First-principles data

formula & symmetry & system & functional & remark & Hf-177 isotropic HFCC [MHz] & dipolar ¹⁷⁷Hf hyperfine coupling constant T (A∥ = a$_{iso}$ + 2T) [MHz] \\
\hline
monoclinic HfO$_{2}$ & No. 14 & H-O pair ($\mathrm{H_{i}}$–$\mathrm{O_{i}}$), charge 0, spin 1/2, about C1 symmetry, nucleus: Hf with 8 O at 2.04 to 2.30 Å, 2.18 Å from the atom with the most spin & PBEsol on HSE06 geometries & this charge is never the stable one; the isotropic part lacks core polarization & -18.2 & -0.74 \\